Computed values

According to r²SCAN, Mn diffusion in bulk Rh (remark: this method missed its lab check) has an Em(Mn_Rh–V_Rh) of 1.85 eV.